Nb<sub>2</sub>TiSb (space group Ama2, No. 40) / r2SCAN meta-GGA / ΔE<sub>f</sub> -0.4 eV/atom
SnZnCd<sub>2</sub>F<sub>8</sub> (space group Cmmm, No. 65) / r2SCAN meta-GGA / ΔE<sub>f</sub> -2.4 eV/atom
Ni<sub>6</sub>CoW<sub>2</sub> (space group C2/m, No. 12) / r2SCAN meta-GGA / ΔE<sub>f</sub> 0.0 eV/atom
Fe<sub>4</sub>TaZr<sub>5</sub> (space group P4/mmm, No. 123) / r2SCAN meta-GGA / ΔE<sub>f</sub> 0.0 eV/atom
GaPSe<sub>2</sub>S<sub>2</sub> (space group P222, No. 16) / r²SCAN+rVV10 / ΔE<sub>f</sub> -0.4 eV/atom
RbIrSe2 (space group P-3m1) / r²SCAN+rVV10 / ΔE<sub>f</sub> -0.7 eV/atom
Tb2Os3Si5 (space group P4/mnc) / r2SCAN meta-GGA / ΔE<sub>f</sub> -0.8 eV/atom
AgBaAsS<sub>3</sub> (space group C2/m, No. 12) / r²SCAN+rVV10 / ΔE<sub>f</sub> -0.9 eV/atom
GaMn<sub>4</sub>V<sub>5</sub> (space group P4/mmm, No. 123) / r2SCAN meta-GGA / ΔE<sub>f</sub> -0.2 eV/atom
V4NiRh4 (space group I4/mmm) / r2SCAN meta-GGA / ΔE<sub>f</sub> -0.3 eV/atom
AuCuCaSr (space group Amm2, No. 38) / r2SCAN meta-GGA / ΔE<sub>f</sub> -0.5 eV/atom
MgTlSbTe<sub>3</sub> (space group P2<sub>1</sub>/m, No. 11) / r²SCAN+rVV10 / ΔE<sub>f</sub> -0.5 eV/atom
Zn<sub>6</sub>Sr<sub>5</sub> (space group Cmmm, No. 65) / r2SCAN meta-GGA / ΔE<sub>f</sub> -0.2 eV/atom
TaNb12Ir3 (space group Pmmm) / r2SCAN meta-GGA / ΔE<sub>f</sub> -0.4 eV/atom
In<sub>3</sub>Sr<sub>9</sub>N<sub>2</sub> (space group P-3m1, No. 164) / r2SCAN meta-GGA / ΔE<sub>f</sub> -0.6 eV/atom
La8RuRh2 (space group C2/m) / r2SCAN meta-GGA / ΔE<sub>f</sub> -0.4 eV/atom